First-principles data

crystal  system  theory  remark  shortest bond from adsorbate Mo to surface Mo [Å]  nearest surface Mo distance from adsorbate Br [Å]  nearest surface Mo distance from adsorbate O [Å]  longest intra-adsorbate Mo-Br bond length [Å]  longest intra-adsorbate Mo-O bond length [Å]
MoO2Br2 adsorbed on Si-terminated Mo3Si(110) precovered with 17.7 Mo per nm²  1.35 nm² cell  rev-vdW-DF2  it may split as it lands  2.68  2.53  1.85  2.75  2.13